formula, space group, system, method, Bader charge on a single O atom at 3.3 Å from the defect centre [e], q_Bader(Si) averaged over 2 atoms 3.4 Å from the defect center [e], Bader charge on a single O atom at 3.4 Å from the defect centre [e], Bader charge on a single Si atom at 3.9 Å from the defect centre [e], Bader charge on a single O atom at 4.0 Å from the defect centre [e], Bader charge on a single Si atom at 4.0 Å from the defect centre [e]
alpha-quartz SiO2, P3221, "Ge on Si's site next to interstitial Na, charge +1", r2SCAN, -1.44, 3.25, -1.64, 3.25, -1.64, 3.25